Calculated properties

rhombohedral VNb2TaC4 in R-3m, Ge substituting for C (next to 3 Nb and 3 Ta), on 1 of 16 sublattice sites; PBEsol; average DOS within approximately ±0.4 eV of the Fermi level 0.412 states/eV per atom